Calculated properties

[PBEsol] polar orthorhombic (Pca21) Hf0.75Zr0.25O2 with Ge on 3.12% of the cation sites, stress-free, one quasi-random Hf23Zr8GeO64 cell, single domain, axis 1 the long one and 3 along the polarization as counted from fluorite (remark: not checked against measurements): e33 = -1.48 C/m², e31 = -1.88 C/m², e32 = -1.57 C/m², e15 = -0.32 C/m², e24 = 0.74 C/m²